First-principles data

With HSE, we obtain for W on the Hf site in ferroelectric orthorhombic hafnia (charge -1, spin 3/2, about C1 symmetry, nucleus: Hf with 7 O at 2.05 to 2.27 Å, 3.4 Å from the atom with the most spin) (remark: hardly checked against measurements for such a metal; the electron may be partly the host's own; the isotropic part lacks core polarization) a smallest-magnitude principal value of the ¹⁷⁷Hf hyperfine tensor of 6.65 MHz, a ¹⁷⁷Hf A-tensor eigenvalue of intermediate magnitude of 6.96 MHz and a ¹⁷⁷Hf A-tensor eigenvalue of largest magnitude of 7.40 MHz.